Simulation summary

* anti-CdI2-type dititanium oxide (space group P3̄m1), +2.25% [0001]/[11̄00] shear strain: DFT-LDA calculated band gap Eg 0.00 eV